Computed values

Formula	Case	Theory	Remark	d(H_ads–F_surf), shortest [Å]	Total Bader charge of the adsorbed molecule [e]
a-Si3N4 with 4.3 F/nm² and 4.3 NH/nm²	bis(ethylbenzene)molybdenum adsorbed, 1.16 nm² cell	r2SCAN+rVV10	crowded by its periodic images; one patch of a glass that a learned potential made; the slab has a lower form	2.20	0.04